DFT results

Sc2SnTe (space group R-3m) | r2SCAN+rVV10 | compression modulus 65 GPa
VWO4 (space group P2/c) | r2SCAN+U | calculated E_g 0.74 eV
monoclinic CSY2 (space group C2/m, #12), (101) surface | r²SCAN | WF 3.20 eV
monoclinic Ni3P2 (space group C2/m, #12), (101) surface, no spin | r²SCAN | WF 4.97 eV
tetragonal P7V4 (space group P-42m, #111) | r²SCAN | atomic volume 13.4 Å³/atom
orthorhombic B2NbTa2 (space group Cmmm, #65) | r²SCAN | compression modulus 263 GPa
CaNpO4 (space group C2/m) | r2SCAN+U | rigidity modulus 60 GPa | Young modulus 157 GPa
tetragonal ordered Hg0.5Cd0.25Zn0.25Te (space group I-42m, #121) | HSE06 | calculated direct band gap 0.84 eV